1. ion-pair process e⁻ + W(CF₃)F₅ → [WF₅]⁻ + [CF₃]⁺ + e⁻ (gas phase): r²SCAN-D4//ωB97X-D3(BJ) (remark: not checked against measurements) thermodynamic threshold (T = 0 K) 8.97 eV
2. SiHF* dissociation to SiH* + F* at the (211) surface of iridium: rev-vdW-DF2 (remark: this method missed its lab check) ETS − EIS, with the adsorbed reactant as initial state 1.03 eV
3. gaseous SiH(SH), name: hydrido(sulfanyl)silicon: ωB97X-D3(BJ) harmonic vibrational frequency of mode 1 of 6 (ascending order) 542 1/cm, harmonic vibrational frequency of mode 2 of 6 (ascending order) 640 1/cm, harmonic vibrational frequency of mode 3 of 6 (ascending order) 655 1/cm, harmonic vibrational frequency of mode 4 of 6 (ascending order) 936 1/cm, harmonic vibrational frequency of mode 5 of 6 (ascending order) 2083 1/cm, harmonic vibrational frequency of mode 6 of 6 (ascending order) 2735 1/cm
4. amorphous Al₂O₃ with 7.2×10¹⁴ OH/cm², trimethylaluminium adsorbed on a full inhibitor layer of (dimethylamino)trimethylsilane (bound by SiMe3(NMe2) + H* → SiC3H9* + C2H7N; 2.7 per nm²), less one molecule per cell,, A = 1.11 nm² per cell: r²SCAN+rVV10 (remark: not checked against measurements; one patch of a glass that a learned potential made; the slab has a lower form) energy change on adsorption of the intact molecule (negative if bound) -1.80 eV
5. BN/Ga₂Se₃ heterobilayer with polar α-In₂Se₃-type Ga₂Se₃, √7×√7 on √3×√3 cells, rotated by 11°, the polar layer strained to fit, the polar layer's dipole towards BN, which lies on its fourfold side: HSE06-D3(BJ) on r²SCAN+rVV10 geometries (remark: not checked against measurements) electrostatic potential step ΔV (upper minus lower vacuum) 1.429 V
6. H-passivated Si(100)-(2×1), each dimer atom bonded to one H, reaction Si-H* + HfCl4 → Si-HfCl3* + HCl (ligand exchange on a hydrogen-ended surface), A = 1.18 nm² per surface cell: transition-state theory on ωB97M-V//r²SCAN+rVV10 (remark: not checked against measurements; the products lie above the transition state) base-10 logarithm of the per-site rate (s⁻¹, per free site) of barrier crossing from the gas at 1 Torr and 100 °C -15.8, base-10 logarithm of the per-site rate (s⁻¹, per free site) of barrier crossing from the gas at 1 Torr and 200 °C -12.1, base-10 logarithm of the per-site rate (s⁻¹, per free site) of barrier crossing from the gas at 1 Torr and 300 °C -9.6, base-10 logarithm of the per-site rate (s⁻¹, per free site) of barrier crossing from the gas at 1 Torr and 400 °C -7.9, log10[k(100 °C)/s⁻¹], starting from the adsorbed state -11.4, log10[k(200 °C)/s⁻¹], starting from the adsorbed state -6.2
7. a-In–Ga–Zn–O with cation ratio In:Ga:Zn = 3:1:1, O atom (bonded to 3 In and 1 Zn at 2.01 to 2.27 Å), sample 2, generated by quenching, no defect introduced: HSE06 on r²SCAN geometries (remark: such values missed their lab check; a learned potential made the glass) electric quadrupole coupling constant C_Q of the O-17 nucleus -1.61 MHz
8. bare (111) face of copper, reaction C3H7Cl2Si* → C3H7* + Cl2Si* at a full inhibitor layer of trichloro(propyl)silane (bound by Si(nPr)Cl3 → SiC3H7Cl2* + Cl*; 2.0 per nm²), A = 1.48 nm² per cell: r²SCAN+rVV10 (remark: this method missed its lab check on layers' densities and losses; the products may lie far above their lowest places) reaction energy to the adsorbed products 1.49 eV
9. clean Si(001)-2×1 whose outermost atomic layer is Ge, reaction SiH2Cl2(g) → SiHCl2* + H* (dissociative adsorption) at the two atoms of one dimer (bare Ge and bare Ge), A = 2.36 nm² per surface cell: transition-state theory on RPBE//r²SCAN+rVV10 (remark: r2SCAN+rVV10 missed its lab check on barriers) base-10 logarithm of the per-site rate (s⁻¹, per free site) of barrier crossing from the gas at 1 Torr and 400 °C -4.9, base-10 logarithm of the per-site rate (s⁻¹, per free site) of barrier crossing from the gas at 1 Torr and 600 °C -3.4, base-10 logarithm of the per-site rate (s⁻¹, per free site) of barrier crossing from the gas at 1 Torr and 800 °C -2.4, base-10 logarithm of the per-site rate (s⁻¹, per free site) of barrier crossing from the gas at 1 Torr and 1000 °C -1.7
10. gas-phase dissociative electron attachment e⁻ + AlMe2(CF3) → AlMe2 + CF3⁻: r²SCAN-D4//ωB97X-D3(BJ) (remark: not checked against measurements) thermodynamic threshold (T = 0 K) 1.75 eV
11. bare W(110), C atom (bonded to H and 2 C) of intact adsorbed RuCp2, coverage 0.88 per nm²: r²SCAN ΔSCF on r²SCAN+rVV10 geometries (remark: not checked against measurements; partly dissociated, with a bond stretched by over 18%) binding-energy shift ΔEB of the C 1s level from that of C bound to H, 2 C and Ru in gaseous Cp2Ru after addition of the adsorbate-free surface's work function φ -0.94 eV, initial-state part of the C 1s shift (relative to C bonded to H, 2 C and Ru in gaseous RuCp2, after adding the adsorbate-free surface's work function) 2.08 eV, final-state (screening) part of the C 1s shift (relative to C bonded to H, 2 C and Ru in gaseous RuCp2, after adding the adsorbate-free surface's work function) -3.02 eV
12. molybdenum ditelluride (P2₁/m), r2SCAN-relaxed structure, b < a < c: DFT (PBEsol) (remark: without dispersion, so weakly bound layers or chains may lie too far apart) Fermi velocity averaged over the Fermi surface 2.50 ×10⁵ m/s
13. dangling bond on an N atom bonded to three Ga, near Si₃N₄/polar-GaN interfaces, 1.0 Å inside GaN from interface 2 between its (0001̄) N face and Si₃N₄, Fermi level at the GaN valence band maximum, H₂ molecule as reference: HSE06 hybrid DFT (remark: one site in one model; not checked against measurements) E_f from the H-passivated site, q = 0 2.48 eV, E_f from the H-passivated site, q = -1 3.85 eV
14. polar Pca2₁ phase of ZrO₂ with 3.12 cat.% Ca and compensating vacancies on 1.56% of O sites, -2% biaxially strained (111) film, disorder represented by a single Zr₃₁CaO₆₃ SQS, concerted polarization flip, polar and spacer layers exchanging roles: HSE06 on r²SCAN+rVV10 geometries (remark: not checked against measurements) energy barrier to polarisation reversal, ΔEb 33.3 meV per formula unit
15. amorphous InGaZnO4 of low density (5.53 g/cm³), O atom (bonded to 1 Ga and 3 Zn; 3.15 Å from the defect) at an O vacancy (charge 0; the missing O was bonded to 1 In, 1 Ga and 1 Zn; nearest metals Zn at 2.2 Å, In at 2.2 Å, Ga at 2.6 Å, Zn at 3.2 Å and Zn at 3.3 Å): r2SCAN meta-GGA (remark: such values missed their lab check; a learned potential made the glass; it may ionize in a larger cell) electric quadrupole coupling constant C_Q of the O-17 nucleus -2.65 MHz, electric field gradient asymmetry parameter 0.82
16. one Pd atom on free-standing monolayer 1T-TiS2 with one S vacancy in the upper face: RPBE on r²SCAN+rVV10 geometries (remark: not checked against measurements; assumes that the spin changes freely) penetration barrier from above, relative to the landing site 1.22 eV, through-layer migration barrier for an atom landing on the lower face, relative to its landing site 1.31 eV